Task: estimate the DFT (PBEsol) result for the trigonal Hg3SeTe2(11-20) surface (P3m1) (6.8 Å thick layer).
Answer: E_vac − E_CBM 4.34 eV

Q: What does DFT (PBE) give for the trigonal K2PtSi2(11-20) surface (P-3m1) (5.7 Å thick layer)?
A: The E_vac − E_CBM is 2.64 eV.

Task: estimate the r2SCAN meta-GGA result for a (010) slab of orthorhombic lithium metatitanate (Li2TiO3) (Immm) (7.9 Å thick layer).
Answer: E_vac − E_CBM 2.67 eV

Q: What does PBE+D3(BJ) give for an atomically thin sheet of 3R-tungsten(IV) sulfide (2L) (remark: doubtful)?
A: The E_vac − E_CBM is 3.81 eV.

Task: estimate the DFT (PBEsol) result for the trigonal Cd2AsBr(11-20) surface (P3m1) (6.7 Å thick layer).
Answer: E_vac − E_CBM 4.21 eV

When LiF (Fm-3m) is measured, the electron affinity is 1 eV (nanostructure, 15 nm nanocrystalline film on Si(001), not epitaxial, (e).
Task: estimate the DFT (PBE) result for a (110) slab of cubic lithium fluoride (LiF) (Fm-3m) (12.9 Å thick layer).
Answer: E_vac − E_CBM 1.09 eV

Task: estimate the DFT-LDA result for an atomically thin sheet of monoclinic Pt3S2Se4 (C2/m) (2L).
Answer: E_vac − E_CBM 4.93 eV

Q: What does DFT (PBE) give for the trigonal ordered Cd0.5Hg0.5S(11-20) surface (P3m1) (6.3 Å thick layer)?
A: The E_vac − E_CBM is 4.32 eV.

As measured, the (110) surface of GaP (F-43m) has an electron affinity of 3.45 eV (single crystal, (110) face, cleaved surface, approximate preliminary value, photoemission).
Task: estimate the DFT (PBEsol) result for the cubic gallium monophosphide(110) surface (3.8 Å thick layer).
Answer: E_vac − E_CBM 3.81 eV

Q: What does DFT (PBEsol) give for the (110) surface of InAlN2 (I-42d) (8.3 Å film)?
A: The E_vac − E_CBM is 4.37 eV.

When LiNbO3 (R3c) is measured, the electron affinity is 1.5 eV.
Q: What does DFT (PBE) give for the (0001) surface of ilmenite-type LiNbO3 (R-3) (18.9 Å film)?
A: The E_vac − E_CBM is 2.71 eV.

Q: What does DFT (PBE) give for the rhombohedral ordered In0.5Ga0.5As0.5Sb0.5(11-20) surface (R3m) (8.8 Å thick layer)?
A: The E_vac − E_CBM is 3.95 eV.